Computed values

rev-vdW-DF2//r²SCAN+rVV10 gives the reaction Hacac → acac* + H* (by O-H scission; Hacac = acetylacetone (enol)) on wurtzite-structure (B4) CoO(0001) with 5.7 bridging OH per nm², standing in for the native oxide of cobalt (simulation cell cross-section 1.40 nm²) (remark: r2SCAN+rVV10 missed its lab check on barriers; a higher saddle may lie on the way; the saddle may be that of another motion; this method nearly closes the oxide's gap) a transition-state energy referenced to the reactants at infinite separation of -1.18 eV and a largest barrier from a minimum on the path itself of 0.01 eV.
optB88-vdW//r²SCAN+rVV10 gives the reaction O-H* + Ru(tmm)(CO)3 → O-Ru(CO)3(tmm·H)* (Ru(tmm)(CO)3 = tricarbonyl(trimethylenemethane)ruthenium) at a full inhibitor layer of butanal (bound by butanal + H* → C4H9O*; 3.0 per nm²) on hydroxylated monoclinic ZrO2(-111) with 4.5 bridging OH nm⁻² (simulation cell cross-section 1.33 nm²) (remark: not checked against measurements; from a constrained structure, not a true saddle; the true top may be higher) a transition-state energy referenced to the reactants at infinite separation of 0.80 eV, an activation barrier from the adsorbed state of 1.56 eV and a ΔETS, inhibited minus uninhibited surface, each at its best site of 0.68 eV.
HSE06-D3(BJ)//r²SCAN+rVV10 predicts that the reaction [C6H6N]* + Mo(CO)6 → [C6H6N]Mo(CO)5* + CO at a full inhibitor layer of aniline (bound by aniline + OH* → C6H6N* + H2O; 4.5 per nm²), less one molecule per cell, on a-Al2O3 with an OH site density of 7.2 sites/nm² (simulation cell cross-section 1.11 nm²) (remark: not checked against measurements; one patch of a glass that a learned potential made; the slab has a lower form) has a transition-state energy referenced to the reactants at infinite separation of 1.23 eV, an activation barrier from the adsorbed state of 1.80 eV, an adsorbed-product state energy with respect to the isolated reactants of 0.49 eV and an E(separated products) − E(separated reactants) of 0.50 eV.
r²SCAN+rVV10 predicts that the reaction O-H* + CoCp(CO)2 → O-Co(CO)2* + CpH (CoCp(CO)2 = dicarbonyl(cyclopentadienyl)cobalt) at a full inhibitor layer of bis(dimethylamino)dimethylsilane (bound by SiMe2(NMe2)2 + H* → SiC4H12N* + C2H7N; 0.7 per nm²) on SiOCH, modeled as methylated amorphous SiO2 with 2.8 Si-CH3 and 1.4 OH per nm² (simulation cell cross-section 1.45 nm²) (remark: not checked against measurements; one patch of a glass that a learned potential made; the slab may have a lower form) has a transition-state energy referenced to the reactants at infinite separation of 1.59 eV, an activation barrier from the adsorbed state of 2.16 eV, a ΔETS, inhibited minus uninhibited surface, each at its best site of 0.48 eV, an adsorbed-product state energy with respect to the isolated reactants of 1.12 eV and an E(separated products) − E(separated reactants) of 2.19 eV.
HSE06-D3(BJ)//r²SCAN+rVV10 gives the reaction [CH3O3S]* + HfCl4 → Cl* + [CH3O3S]HfCl3* at a full inhibitor layer of methanesulfonic acid (bound by MeSO3H + OH* → CH3SO3* + H2O; 4.2 per nm²), less one molecule per cell, on a-HfO2 with an OH site density of 6.7 sites/nm² (simulation cell cross-section 1.19 nm²) (remark: not checked against measurements; one patch of a glass that a learned potential made; other bonds change too; the reference layer relaxed to a lower form) a transition-state energy referenced to the reactants at infinite separation of -0.58 eV, an activation barrier from the adsorbed state of 0.75 eV and an adsorbed-product state energy with respect to the isolated reactants of -0.95 eV.
optB88-vdW//r²SCAN+rVV10 gives the reaction N-H* + WF6 → N-WF5* + HF at a full inhibitor layer of acetylacetone (enol) (bound by Hacac + NH2* → C5H7O2* + NH3; 3.4 per nm²), less one molecule per cell, on amorphous Si3N4 with 4.3×10¹⁴ cm⁻² NH2 and 4.3×10¹⁴ cm⁻² NH (simulation cell cross-section 1.16 nm²) (remark: not checked against measurements; from a constrained structure, not a true saddle; its edge-sharing tetrahedra may be unusually reactive; one patch of a glass that a learned potential made; the slab has a lower form) a transition-state energy referenced to the reactants at infinite separation of 0.98 eV, an activation barrier from the adsorbed state of 1.58 eV and a ΔETS, inhibited minus uninhibited surface, each at its best site of 1.47 eV.
rev-vdW-DF2//r²SCAN+rVV10 predicts that the reaction Ru(PhEt)(Et-chd) → Ru(PhEt)* + Et-chd* (Ru(PhEt)(Et-chd) = (1-ethyl-1,4-cyclohexadiene)(ethylbenzene)ruthenium) at a full inhibitor layer of butylphosphonic acid (bound by BuPO3H2 → PC4H10O3* + ½ H2; 5.7 per nm²), less one molecule per cell, on Ru (0001), bare (simulation cell cross-section 1.57 nm²) (remark: not checked against measurements; from a constrained structure, not a true saddle; its electronic state is in doubt; the inhibitors move aside, over an unknown barrier; the reference layer relaxed to a lower form) has a transition-state energy referenced to the reactants at infinite separation of 7.43 eV, an activation barrier from the adsorbed state of 8.09 eV and a ΔETS, inhibited minus uninhibited surface, each at its best site of 9.09 eV.
r²SCAN+rVV10 gives the reaction MoCl5 → MoCl4* + Cl* at a full inhibitor layer of trimethylamine (bound by NMe3 → C3H8N* + ½ H2; 3.3 per nm²), less one molecule per cell, on Mo (110), bare (simulation cell cross-section 1.54 nm²) (remark: not checked against measurements; from a constrained structure, not a true saddle; other bonds change too) a transition-state energy referenced to the reactants at infinite separation of -5.40 eV and an activation barrier from the adsorbed state of 0.45 eV.
optB88-vdW//r²SCAN+rVV10 predicts that the reaction Ru(chd)(CO)3 → Ru(CO)3* + chd* (Ru(chd)(CO)3 = tricarbonyl(1,3-cyclohexadiene)ruthenium) on Cu (111), bare (simulation cell cross-section 0.88 nm²) (remark: r2SCAN+rVV10 missed its lab check on barriers; a lower path may exist; crowded by its periodic images) has a transition-state energy referenced to the reactants at infinite separation of -0.62 eV and a largest barrier from a minimum on the path itself of 0.27 eV.
r²SCAN+rVV10 gives the reaction Ta(NMe2)5 → Ta(NMe2)4* + NMe2* (Ta(NMe2)5 = pentakis(dimethylamido)tantalum) at a full inhibitor layer of (dimethylamino)trimethylsilane (bound by SiMe3(NMe2) → SiC5H14N* + ½ H2; 2.0 per nm²), less one molecule per cell, on bare W(110) (1.48 nm² cell) (remark: not checked against measurements; the top may be a constrained point on the way into the layer) a transition-state energy referenced to the reactants at infinite separation of -0.28 eV and a ΔETS, inhibited minus uninhibited surface, each at its best site of 2.27 eV.
r²SCAN on r²SCAN+rVV10 geometries gives the reaction Si-N + CH3OH → Si-OCH3 + H-N of one molecule with one Si-N bond in amorphous SiCN:H with a hydrogen content of 39 at.% (simulation cell Si36N22C28H54) (one 1.79 Å bond screened for low product energy, nearest neighbours 4 N for the attacked Si and 3 Si for the leaving N, whose remaining bonds lie 112° and 127° from this one) (remark: barely checked against measurements; the glass is a bond-switching model; probably about 0.2 eV too low, to judge by coupled cluster on molecules) a transition-state energy relative to the gas-phase molecule and pristine glass of 3.66 eV and an activation barrier ΔE‡ referenced to the molecule's most stable precursor state at the bond of 3.87 eV.
HSE06-D3(BJ)//r²SCAN+rVV10 predicts that the reaction [C4H9O3P]H* + HfCl4 → [C4H9O3P]HfCl3* + HCl at a full inhibitor layer of butylphosphonic acid (bound by BuPO3H2 + H* → PC4H10O3* + H2; 5.1 per nm²) on Si(100)-(2×1), with one H on each dimer atom (1.18 nm² cell) (remark: not checked against measurements; from a constrained structure, not a true saddle; the products lie above the transition state) has a transition-state energy referenced to the reactants at infinite separation of 1.46 eV.
ωB97M-V//r²SCAN+rVV10 gives the reaction Ru(tmm)(CO)3 → Ru(tmm)(CO)2* + CO (Ru(tmm)(CO)3 = tricarbonyl(trimethylenemethane)ruthenium) at a full inhibitor layer of butylphosphonic acid (bound by BuPO3H2 + OH* → PC4H10O3* + H2O; 3.4 per nm²) on a-TiO2 with an OH site density of 4.1 sites/nm² (simulation cell cross-section 1.46 nm²) (remark: not checked against measurements; one patch of a glass that a learned potential made) a transition-state energy referenced to the reactants at infinite separation of 1.53 eV, an activation barrier from the adsorbed state of 2.33 eV, an adsorbed-product state energy with respect to the isolated reactants of 0.89 eV and an E(separated products) − E(separated reactants) of 1.06 eV.
rev-vdW-DF2//r²SCAN+rVV10 gives the reaction HfCl4 → HfCl3* + Cl* at a full inhibitor layer of ethanol (bound by EtOH → C2H5O* + H*; 5.1 per nm²), less one molecule per cell, on clean TiSi2(001) with the C54 structure (simulation cell cross-section 1.57 nm²) (remark: not checked against measurements; from a constrained structure, not a true saddle; the inhibitors move aside, over an unknown barrier; the slab has a lower form) a transition-state energy referenced to the reactants at infinite separation of -0.88 eV and a ΔETS, inhibited minus uninhibited surface, each at its best site of 2.34 eV.
r²SCAN+rVV10 gives the reaction Si-C + H2O → Si-OH + H-C of one molecule with one Si-C bond in organosilicate glass (SiCOH) with 25% of its bridges as Si-CH2-Si (Si32C16O48H32 model) (a single 1.84 Å bond, picked for its low TS energy, between the attacked Si (bound to 2 O, 2 C) and the leaving C (bound to 2 H, 2 Si, angles to the bond 105°, 113°, 122°)) (remark: barely checked against measurements; the glass is a bond-switching model; probably about 0.2 eV too low, to judge by coupled cluster on molecules) a transition-state energy relative to the gas-phase molecule and pristine glass of 1.61 eV and an activation barrier ΔE‡ referenced to the molecule's most stable precursor state at the bond of 2.05 eV.
r²SCAN on r²SCAN+rVV10 geometries gives the reaction Ga-O + H2 → Ga-H + H-O of one molecule with one Ga-O bond in amorphous InGaZnO4 network (one representative bond, r = 2.01 Å, attacked atom Ga (neighbors O ×5), leaving atom O (neighbors Ga ×2, Zn ×2, angles to the bond 89°/106°/126°)) (remark: barely checked against measurements; a learned potential made the glass; other bonds change too; probably about 0.2 eV too low, to judge by coupled cluster on molecules; the search is unsure in glasses with a metal; reducing the cations instead may be far more favourable) a transition-state energy relative to the gas-phase molecule and pristine glass of 2.16 eV and an activation barrier ΔE‡ referenced to the molecule's most stable precursor state at the bond of 0.23 eV.
r²SCAN+rVV10 gives the reaction [CO2]H* + RuO4 → [CO2]ORuO2(OH)* at a full inhibitor layer of HCOOH (bound by HCOOH → CHO2* + ½ H2; 5.6 per nm²) on bare TiN(100) (1.78 nm² cell) (remark: not checked against measurements; its electronic state is in doubt) a transition-state energy referenced to the reactants at infinite separation of -0.52 eV and an adsorbed-product state energy with respect to the isolated reactants of -2.47 eV.
r²SCAN+rVV10 gives the reaction Si-H + H2O → Si-OH + H2 of one molecule with one Si-H bond in a-Si:H with 10 at.% H (H12Si108 model) (at one 1.5 Å bond picked for a low transition state, with the attacked Si bonded to H at 1.50, Si at 2.32, Si at 2.37 and Si at 2.38 Å, and the leaving H to 1 Si) (remark: barely checked against measurements; a learned potential made the glass; other bonds change too; some cells of the glass have a lower form; probably about 0.2 eV too low, to judge by coupled cluster on molecules) a transition-state energy relative to the gas-phase molecule and pristine glass of 1.40 eV.
r²SCAN on r²SCAN+rVV10 geometries gives the reaction Si-O + HCl → Si-Cl + H-O of one molecule with one Si-O bond in amorphous Si2N2O (at one 1.63 Å bond picked for a low transition state, with the attacked Si bonded to 3 O and 1 N, and the leaving O to 2 Si at an angle of 122° to the bond) (remark: barely checked against measurements; a learned potential made the glass; probably about 0.2 eV too low, to judge by coupled cluster on molecules; the attacked bond doesn't fully break) a transition-state energy relative to the gas-phase molecule and pristine glass of 1.17 eV and an activation barrier ΔE‡ referenced to the molecule's most stable precursor state at the bond of 0.86 eV.